Relaxed structures from a DFT study of interstitial O near the interface of Hf0.5Zr0.5O2/SiO2 on Si(001)

They can include metastable forms and reference structures, such as a clean host or a free molecule. Learned potentials proposed many of the starting structures, and made any amorphous part.

A periodic cell (H4Hf17O131Si122Zr16, charge -2), relaxed in HSE06:
290
Lattice="10.8885 0 0 0 10.8885 0 1.0861 -0.355 38.0228" pbc="T T T"
O 2.876 2.724 0.212
Si 4.057 3.845 0.286
O 8.334 8.118 0.258
Si 9.489 9.259 0.263
Si 1.617 1.719 0.432
Si 2.036 7.053 0.355
Si 4.133 9.404 0.449
Si 7.219 6.967 0.49
Si 7.527 1.788 0.575
Si 9.195 3.566 0.631
Si 0.266 8.135 1.54
Si 2.848 0.055 1.646
Si 8.506 0.01 1.718
Si 5.693 2.775 1.664
Si 3.046 5.46 1.712
Si 8.319 5.379 1.806
Si 5.655 8.185 1.754
Si 0.118 2.75 1.867
Si 4.291 1.381 2.996
Si 9.802 6.79 2.998
Si 1.542 9.52 3.006
Si 1.579 4.156 3.069
Si 4.354 6.796 3.131
Si 7.054 9.568 3.053
Si 9.796 1.285 3.204
Si 6.939 4.099 3.167
Si 5.645 0.019 4.391
Si 2.94 2.74 4.385
Si 8.36 2.699 4.445
Si 0.226 5.481 4.441
Si 2.924 8.181 4.391
Si 8.42 8.159 4.373
Si 5.653 5.46 4.541
Si 0.267 10.825 4.501
Si 1.615 1.367 5.792
Si 6.991 1.358 5.79
Si 4.259 4.079 5.814
Si 9.743 4.085 5.778
Si 1.577 6.839 5.787
Si 7.068 6.83 5.808
Si 4.295 9.536 5.768
Si 9.744 9.49 5.805
Si 8.369 -0.01 7.12
Si 0.218 2.719 7.136
Si 5.642 2.722 7.145
Si 2.914 5.468 7.144
Si 5.668 8.183 7.142
Si 2.958 0.011 7.163
Si 8.399 5.44 7.166
Si 0.214 8.15 7.171
Si 4.316 1.372 8.531
Si 9.72 1.354 8.485
Si 1.563 4.107 8.496
Si 7.003 4.075 8.504
Si 4.298 6.806 8.501
Si 9.748 6.798 8.542
Si 1.575 9.524 8.506
Si 7.03 9.542 8.509
Si 11.06 -0.028 9.838
Si 2.952 2.776 9.841
Si 5.693 0.016 9.877
Si 8.346 2.696 9.861
Si 5.648 5.437 9.866
Si 11.097 5.429 9.892
Si 2.954 8.178 9.868
Si 8.369 8.17 9.877
Si 1.559 1.376 11.086
Si 9.681 4.072 11.207
Si 1.583 6.812 11.22
Si 6.988 6.812 11.221
Si 4.353 9.536 11.216
Si 7.021 1.349 11.299
Si 4.312 4.096 11.276
Si 9.703 9.528 11.27
Si 2.965 0.091 12.422
Si 11.052 2.642 12.451
Si 2.961 5.507 12.608
Si 8.331 5.455 12.574
Si 5.682 8.171 12.637
Si 11.103 8.161 12.579
Si 8.324 -0.055 12.704
Si 5.664 2.72 12.666
Si 1.521 4.04 13.716
Si 1.662 9.595 13.743
Si 9.77 1.307 13.945
Si 9.724 6.803 13.932
Si 4.266 1.32 13.966
Si 6.993 4.126 14.022
Si 4.255 6.908 14.049
Si 7.001 9.46 14.165
Si 2.595 2.53 15.104
Si 10.922 5.171 15.084
Si 0.548 0.155 15.177
Si 8.692 2.962 15.182
Si 3.275 8.759 15.213
Si 5.091 10.386 15.239
Si 5.827 5.751 15.344
Si 8.241 7.819 15.48
O 1.547 1.374 15.568
O 9.817 4.071 15.627
O 7.044 6.751 15.758
H 0.802 5.779 16.188
O 8.095 2.217 16.488
O 2.92 3.354 16.45
H 5.372 -0.09 16.642
O 11.229 10.227 16.573
O 5.069 5.402 16.732
O 2.493 8.618 16.663
O 8.942 8.054 16.935
Si 1.311 9.335 17.555
O 6.436 3.59 17.9
Si 7.803 2.729 18.01
Si 2.505 3.379 18.028
O 10.032 5.896 18.056
O 1.008 3.995 18.214
Si 5.26 4.664 18.167
Si 9.795 7.486 18.226
O 11.242 8.217 18.203
O 9.174 3.464 18.462
O 2.581 1.876 18.575
O 3.779 4.188 18.644
O 2.044 10.222 18.679
Si 10.422 4.484 18.797
O 7.374 1.473 18.884
O 5.843 5.614 19.322
Si 2.061 0.71 19.564
O 8.995 7.78 19.605
O 11.419 1.067 19.926
O 6.558 10.093 19.933
Si 7.463 0.535 20.195
O 9.051 0.193 20.316
O 10.52 4.67 20.363
O 2.945 0.623 20.888
Si 6.3 5.261 20.856
Si 10.28 0.934 21.044
O 7.716 4.548 21.04
Si 9.212 7.982 21.219
Hf 5.985 8.848 21.345
O 5.219 4.208 21.477
O 6.326 6.736 21.526
O 10.446 8.875 21.538
O 7.072 1.272 21.555
O 3.269 5.836 21.736
O 9.974 2.346 21.785
O 4.126 8.319 21.897
Zr 9.466 4.332 22.022
O 7.885 8.626 22.004
O 9.238 6.579 22.054
O 2.791 3.24 22.22
Si 3.858 4.435 22.285
O 1.549 7.702 22.268
O 10.738 0.198 22.412
Si 3.034 7.261 22.443
O 5.591 10.263 22.677
Hf 3.035 1.125 22.83
O 11.135 4.807 23.204
Zr 0.684 9.285 23.176
O 2.582 10.027 23.239
Zr 7.587 6.83 23.412
Hf 6.73 0.972 23.498
O 1.381 1.856 23.593
O 4.815 1.921 23.564
O 8.361 2.712 23.651
O 6.396 5.186 23.805
O 3.802 4.64 23.928
Hf 10.161 1.484 23.988
O 8.78 5.167 24.034
O 3.376 7.278 24.104
O 5.875 7.762 24.135
Hf 1.718 3.83 24.152
Zr 4.426 9.328 24.195
O 8.405 0.345 24.505
O 10.981 -0.207 24.837
Zr 10.449 6.147 24.768
O 8.77 7.608 24.846
O 11.504 7.927 24.76
Hf 5.01 6.035 25.027
O 3.534 0.422 25.111
Zr 7.453 3.878 25.051
O 5.971 10.359 25.108
O 10.931 3.035 25.283
O 6.611 1.941 25.419
O 1.387 5.534 25.451
Zr 4.524 2.315 25.631
O 2.637 3.051 25.852
O 5.513 4.153 25.999
Hf 2.169 7.375 26.092
O 3.719 8.842 26.095
O 6.772 6.302 26.331
Zr 7.349 -0.041 26.376
O 3.763 6.125 26.582
O 8.938 9.638 26.595
O 9.834 6.044 26.655
Hf 10.729 10.486 26.804
Hf 8.382 7.643 26.869
O 7.965 3.816 26.994
O 1.364 9.144 27.006
Zr 3.142 10.595 26.983
O 1.545 0.865 27.091
O 9.908 1.454 27.067
Hf 0.936 2.78 27.142
O 4.572 1.215 27.372
O 6.756 8.956 27.546
Zr 6.526 5.012 27.954
O 7.253 1.18 28.055
O 1.892 6.872 28.122
O 10.393 3.921 28.241
O 10.029 7.876 28.202
Hf 8.856 2.524 28.387
O 2.257 3.814 28.362
O 4.92 3.837 28.599
Zr 3.42 5.522 28.559
O 8.072 6.178 28.645
Hf 10.011 5.872 28.824
O 5.235 6.575 28.855
O 10.686 10.34 28.945
O 2.832 9.723 28.987
Zr 5.601 1.91 29.135
Zr 0.872 8.521 29.075
Hf 5.882 8.513 29.297
O 0.901 1.928 29.517
O 7.286 3.439 29.457
O 5.423 10.579 29.617
O 3.759 1.554 29.972
Hf 2.386 3.007 30.24
O 9.211 1.846 30.299
O 11.13 6.912 30.251
O 2.919 5.143 30.447
O 7.427 8.324 30.4
Zr 10.899 0.501 30.634
Hf 3.663 10.413 30.588
O 9.585 4.627 30.859
O 4.562 8.586 30.975
O 0.918 9.363 30.995
O 5.88 2.484 31.317
Zr 7.93 3.211 31.424
O 2.005 0.838 31.696
O 1.116 3.716 31.75
Si 7.747 8.459 31.964
O 3.551 3.406 32.132
Si 10.626 4.498 32.069
O 7.139 4.928 32.168
Hf 11.189 7.856 32.194
O 2.459 7.23 32.312
O 9.202 7.897 32.256
O 9.915 0.145 32.384
O 7.492 9.989 32.412
Zr 2.557 5.202 32.52
Si 4.865 2.607 32.572
O 11.261 5.818 32.742
O 7.848 1.744 32.761
O 6.575 7.609 32.798
O 3.273 9.848 32.807
Hf 4.142 7.978 32.947
Si 8.445 0.276 33.012
O 4.285 1.148 33.012
O 4.808 5.973 33.026
Si 2.788 0.474 33.077
Si 6.45 5.967 33.147
O 9.87 3.581 33.212
O 5.453 3.319 33.934
O 11.232 8.718 34.018
O 1.969 0.786 34.41
O 2.502 5.247 34.501
O 8.3 0.078 34.646
O 7.256 5.875 34.58
Si 10.05 3.44 34.843
O 3.515 7.664 34.873
O 11.567 2.888 35.24
O 8.868 2.505 35.401
Si 5.15 2.798 35.446
O 9.676 4.901 35.427
O 9.338 7.454 35.374
Si 10.828 8.144 35.442
Si 2.005 1.941 35.541
O 3.531 2.527 35.474
Si 2.545 6.517 35.487
Si 7.861 1.256 35.644
O 6.253 1.596 35.625
Si 8.538 6.064 35.554
O 1.044 7.039 35.853
O 5.465 3.791 36.72
O 10.836 9.224 36.707
O 1.916 1.239 37.013
O 2.966 5.932 36.967
O 7.893 6.017 37.059
O 8.173 0.789 37.163
H 10.78 3.644 37.337
H 5.87 9.628 37.27
O 4.122 7.931 38.019

A periodic cell (H4Hf17O131Si122Zr16, charge -1, net moment 1 μB), relaxed in HSE06:
290
Lattice="10.8885 0 0 0 10.8885 0 1.0861 -0.355 38.0228" pbc="T T T"
O 3.038 8.29 0.006
O 2.873 2.733 0.238
Si 9.49 9.262 0.249
Si 4.056 3.85 0.272
Si 2.039 7.053 0.338
O 8.338 8.123 0.283
Si 1.615 1.723 0.423
Si 4.138 9.41 0.436
Si 7.222 6.967 0.479
Si 7.531 1.792 0.556
Si 9.201 3.572 0.616
Si 0.27 8.137 1.545
Si 2.852 0.059 1.645
Si 8.506 0.016 1.719
Si 5.697 2.779 1.665
Si 3.046 5.463 1.717
Si 8.324 5.379 1.806
Si 5.657 8.19 1.752
Si 0.116 2.754 1.869
Si 4.293 1.385 2.989
Si 9.804 6.791 2.992
Si 1.545 9.525 3.001
Si 7.057 9.57 3.046
Si 1.579 4.157 3.063
Si 4.354 6.802 3.126
Si 9.794 1.29 3.202
Si 6.941 4.103 3.164
Si 5.649 0.024 4.393
Si 2.942 2.741 4.39
Si 0.226 5.483 4.445
Si 2.926 8.186 4.396
Si 8.421 8.161 4.377
Si 8.361 2.704 4.452
Si 5.652 5.463 4.542
Si 0.268 10.827 4.503
Si 1.614 1.369 5.79
Si 6.993 1.36 5.79
Si 4.261 4.082 5.812
Si 9.745 4.088 5.779
Si 1.578 6.84 5.785
Si 7.067 6.832 5.805
Si 4.298 9.541 5.766
Si 9.746 9.492 5.803
Si 8.371 -0.008 7.127
Si 0.22 2.721 7.142
Si 2.916 5.469 7.15
Si 5.669 8.186 7.147
Si 2.959 0.014 7.168
Si 5.643 2.724 7.152
Si 8.398 5.443 7.172
Si 0.215 8.152 7.176
Si 4.316 1.375 8.532
Si 9.721 1.356 8.486
Si 1.564 4.109 8.498
Si 7.004 4.077 8.506
Si 4.299 6.809 8.502
Si 9.748 6.801 8.543
Si 1.577 9.526 8.506
Si 7.03 9.543 8.51
Si 11.06 -0.027 9.845
Si 2.952 2.778 9.85
Si 5.693 0.018 9.883
Si 8.346 2.698 9.87
Si 5.649 5.439 9.874
Si 11.097 5.432 9.898
Si 2.954 8.18 9.875
Si 8.369 8.171 9.885
Si 1.561 1.376 11.09
Si 9.682 4.075 11.209
Si 1.583 6.814 11.221
Si 6.989 6.814 11.226
Si 4.354 9.535 11.218
Si 7.021 1.35 11.303
Si 4.312 4.097 11.28
Si 9.703 9.53 11.273
Si 2.966 0.091 12.435
Si 11.053 2.643 12.462
Si 2.96 5.51 12.615
Si 8.332 5.455 12.588
Si 5.683 8.173 12.648
Si 11.102 8.16 12.587
Si 8.322 -0.055 12.712
Si 5.664 2.721 12.677
Si 1.521 4.046 13.72
Si 1.663 9.591 13.746
Si 9.771 1.305 13.946
Si 9.726 6.803 13.939
Si 4.268 1.32 13.974
Si 6.992 4.126 14.029
Si 4.252 6.911 14.051
Si 7.001 9.462 14.173
Si 2.593 2.535 15.116
Si 10.925 5.173 15.102
Si 0.547 0.15 15.189
Si 8.692 2.958 15.197
Si 3.274 8.761 15.228
Si 5.093 10.391 15.255
Si 5.822 5.752 15.359
Si 8.243 7.819 15.495
O 1.545 1.374 15.557
O 9.819 4.068 15.621
O 7.043 6.753 15.749
H 0.809 5.781 16.202
O 8.093 2.208 16.491
O 2.913 3.36 16.454
O 11.232 10.22 16.577
H 5.381 -0.085 16.655
O 5.057 5.41 16.737
O 2.488 8.611 16.666
O 8.944 8.053 16.939
Si 1.311 9.329 17.571
O 6.433 3.597 17.873
Si 7.794 2.729 18.018
Si 2.499 3.377 18.04
O 10.03 5.891 18.046
O 1.002 3.994 18.212
Si 5.257 4.663 18.174
Si 9.793 7.478 18.239
O 11.241 8.21 18.205
O 9.17 3.463 18.452
O 2.577 1.87 18.567
O 3.776 4.185 18.645
O 2.05 10.22 18.679
Si 10.416 4.482 18.805
O 7.353 1.477 18.885
O 5.847 5.612 19.321
Si 2.064 0.709 19.571
O 8.988 7.772 19.606
O 11.42 1.06 19.923
O 6.556 10.089 19.927
Si 7.459 0.531 20.194
O 9.05 0.199 20.295
O 10.514 4.673 20.364
O 2.953 0.624 20.887
Si 6.301 5.261 20.861
Si 10.275 0.932 21.039
O 7.716 4.544 21.032
Si 9.209 7.981 21.223
Hf 5.982 8.849 21.347
O 5.217 4.207 21.473
O 6.328 6.737 21.524
O 10.447 8.873 21.523
O 7.075 1.267 21.555
O 3.268 5.833 21.732
O 9.972 2.347 21.775
O 4.123 8.316 21.887
Zr 9.457 4.327 22.033
O 7.885 8.629 22.005
O 9.235 6.578 22.056
O 2.791 3.237 22.217
Si 3.857 4.433 22.284
O 1.546 7.701 22.26
O 10.725 0.194 22.407
Si 3.031 7.259 22.438
O 5.583 10.266 22.673
Hf 3.036 1.123 22.836
O 11.131 4.805 23.2
Zr 0.682 9.283 23.17
O 2.578 10.024 23.233
Zr 7.585 6.833 23.416
Hf 6.727 0.971 23.498
O 1.378 1.854 23.587
O 4.816 1.926 23.564
O 8.364 2.717 23.644
O 6.394 5.186 23.801
O 3.801 4.639 23.926
Hf 10.159 1.482 23.986
O 8.777 5.167 24.033
Hf 1.716 3.829 24.148
O 3.375 7.278 24.098
O 5.872 7.764 24.131
Zr 4.422 9.328 24.194
O 8.403 0.348 24.505
O 10.98 -0.209 24.832
Zr 10.449 6.147 24.765
O 8.771 7.61 24.845
O 11.503 7.925 24.754
Zr 7.452 3.878 25.05
Hf 5.007 6.034 25.023
O 3.531 0.423 25.102
O 5.969 10.36 25.104
O 10.929 3.035 25.279
O 6.612 1.943 25.416
O 1.386 5.533 25.447
Zr 4.523 2.319 25.629
O 2.635 3.05 25.848
O 5.511 4.154 25.998
Hf 2.166 7.375 26.087
O 3.716 8.843 26.091
O 6.772 6.301 26.326
Zr 7.347 -0.042 26.374
O 3.761 6.126 26.58
O 8.935 9.639 26.593
O 9.834 6.043 26.653
Hf 10.726 10.486 26.799
Hf 8.381 7.643 26.867
O 7.963 3.814 26.993
O 1.361 9.143 27.001
Zr 3.139 10.596 26.977
O 1.543 0.866 27.089
O 9.907 1.454 27.064
Hf 0.933 2.781 27.135
O 4.57 1.214 27.367
O 6.754 8.954 27.542
Zr 6.524 5.012 27.952
O 7.25 1.178 28.054
O 1.888 6.87 28.118
O 10.392 3.919 28.24
O 10.027 7.875 28.199
Hf 8.853 2.523 28.383
O 2.254 3.813 28.36
O 4.917 3.835 28.598
Zr 3.417 5.522 28.552
O 8.071 6.176 28.643
Hf 10.009 5.871 28.816
O 5.233 6.574 28.853
O 10.684 10.339 28.943
O 2.831 9.72 28.979
Zr 5.597 1.908 29.129
Zr 0.872 8.521 29.067
Hf 5.882 8.511 29.291
O 0.9 1.926 29.521
O 7.283 3.437 29.456
O 5.418 10.573 29.613
O 3.758 1.55 29.973
Hf 2.386 3.005 30.235
O 9.206 1.843 30.3
O 11.127 6.912 30.251
O 2.916 5.145 30.445
O 7.427 8.325 30.398
Zr 10.898 0.499 30.629
Hf 3.656 10.409 30.58
O 9.582 4.621 30.862
O 4.558 8.582 30.974
O 0.926 9.363 30.99
O 5.882 2.476 31.319
Zr 7.929 3.207 31.417
O 2.008 0.835 31.699
O 1.118 3.715 31.75
Si 7.747 8.461 31.961
O 3.553 3.408 32.129
Si 10.628 4.496 32.068
O 7.14 4.923 32.171
Hf 11.188 7.853 32.179
O 2.458 7.232 32.315
O 9.201 7.902 32.261
O 9.916 0.141 32.385
O 7.489 9.99 32.412
Zr 2.557 5.203 32.508
Si 4.864 2.606 32.567
O 11.26 5.818 32.742
O 7.852 1.747 32.774
O 6.576 7.608 32.796
O 3.281 9.848 32.813
Hf 4.146 7.979 32.937
Si 8.447 0.275 33.007
O 4.285 1.156 33.032
O 4.807 5.972 33.028
Si 2.791 0.473 33.076
Si 6.45 5.968 33.141
O 9.878 3.579 33.217
O 5.453 3.323 33.932
O 11.242 8.711 34.016
O 1.97 0.785 34.413
O 2.497 5.242 34.501
O 8.304 0.074 34.646
O 7.257 5.877 34.58
Si 10.054 3.44 34.841
O 3.521 7.664 34.879
O 11.568 2.89 35.254
O 8.877 2.505 35.416
Si 5.151 2.798 35.435
O 9.678 4.898 35.436
O 9.344 7.453 35.388
Si 10.836 8.139 35.433
Si 2.006 1.942 35.534
O 3.533 2.527 35.492
Si 8.541 6.063 35.544
Si 2.548 6.516 35.474
Si 7.864 1.257 35.632
O 6.257 1.6 35.632
O 1.052 7.043 35.871
O 5.465 3.792 36.718
O 10.836 9.226 36.704
O 1.915 1.241 37.015
O 2.973 5.926 36.963
O 7.896 6.018 37.058
O 8.168 0.785 37.16
H 10.802 3.664 37.335
H 5.871 9.632 37.255
